First-principles data

[GW (G0W0 from HSE06)] Hf2Ni2AlAs (space group I-42d), -1% uniaxial strain along [001]: theoretical minimum direct energy gap = 1.103 eV
[PBEsol+D3] In2Ga2GeO8 (space group C2/m), -1% biaxial strain in the (001) plane: theoretical minimum direct energy gap = 1.523 eV
[DFT (r2SCAN)] InAl4AsSb4 (space group I-4), at 1 GPa: bulk elastic modulus = 61 GPa
[hybrid DFT (HSE06)] Hf2TiSe3Te3 (space group Cm): electronic density of states near the Fermi level (within about 0.2 eV) = 0.088 states/eV per atom
[hybrid DFT (HSE06)] TiMnIrRu (space group P4_2/mmc): mean atomic volume = 14.2 Å³ per atom
[DFT (PBEsol)] Zn3CuSe4 (space group P-43m): lowest q = 0 optical phonon frequency ν_opt (minus sign if imaginary) = 65.90 1/cm
[hybrid DFT (HSE06)] LaZnGa (space group Imm2) (remark: doubtful: it includes the strain energy of another functional's geometry): formation energy from the elements = -0.61 eV per atom
[PET-OMat-S (machine-learned potential)] Pb3Be4S3Te4 (space group R3m): formation energy from the elements = -0.37 eV per atom
[N12] NaHSe (space group C2/m) (remark: doubtful): hole conductivity effective mass (directional harmonic mean) = 1.351 m₀
[DFT (r2SCAN)] FeCo2Ni2Pt (space group Cm): a = 10.82 Å, cell parameter along the b axis = 3.621 Å, lattice parameter c = 7.197 Å, ρ = 11.45 g/cm^3, average nearest-neighbour interatomic distance = 2.496 Å, lattice parameter β (conventional cell) = 90.00 deg
[PBEsol+DMFT] Tl2CuCl2Br2 (space group I4/mmm), under biaxial strain of +1% in the (110) plane: max. long-lived d moment (PM state) = 0.016 μ_B, maximum instantaneous local moment of a d shell = 0.201 μ_B, quasiparticle mass enhancement 1/Z = 1.000
[hybrid DFT (HSE06)] NaZnCdInS4 (space group P1), P1 ordering, 80% unlike pairs: mean atomic volume = 24.4 Å³ per atom
[rVV10] AuCuO2 (space group R-3m): electronic density of states near the Fermi level (within about 0.2 eV) = 0.482 states/eV per atom, mean Fermi velocity ⟨v_F⟩ = 3.346 10⁵ m/s
[MS2] MnFeCoNi (space group Pmm2), on the lattice of MnFePtNi: electronic density of states near the Fermi level (within about 0.4 eV) = 0.774 states/eV per atom, spin polarisation in the vicinity of the Fermi level = -9.04 %, maximum local spin moment = 3.536 μ_B
[DFT (PBEsol)] TiVN2 (space group C2/m), under uniaxial strain of +0.75% in the [001] direction: electronic density of states near the Fermi level (within about 0.2 eV) = 0.383 states/eV per atom, E(ε) − E(0) = 0.597 meV per atom, uniaxial stress (tension positive) = 3.082 GPa
[hybrid DFT (HSE06)] CaNb2In4 (space group I4/mmm): elastic stiffness c33 = 201.1 GPa, elastic stiffness c44 = 59.43 GPa, Poisson's ratio from the Hill-averaged bulk and shear moduli = 0.247, speed of sound (longitudinal, polycrystalline) = 4.825 km/s, shear sound speed (polycrystalline) = 2.797 km/s, Debye temperature from elastic constants = 328.9 K
[DFT (PBEsol)] ScAgSi (space group P-62m): formation energy from the elements = -0.62 eV per atom
[hybrid DFT (HSE06)] Ga5AsSe4 (space group Immm): mean atomic volume = 20.0 Å³ per atom
[r2SCAN+SOC] AgMnS2 (space group R3m): net magnetic moment μ = 0.82 μB per atom
[DFT (LDA)] PdIr2Si2 (space group P-3m1): mean atomic volume = 14.2 Å³ per atom
[rVV10] MnSnSe4 (space group P2/m), spins parallel: mean atomic volume = 24.6 Å³ per atom
[DFT (PBEsol)] Ca2MgO3 (space group P-3m1): low-frequency dielectric constant = 14.5
[SevenNet-0 (machine-learned potential)] Cs2BaCd2Se4 (space group C2/m): formation energy from the elements = -1.19 eV per atom
[SevenNet-0 (machine-learned potential)] CaIn2SnO6 (space group R-3) (remark: without LO-TO splitting): top zone-centre optical mode = 544 1/cm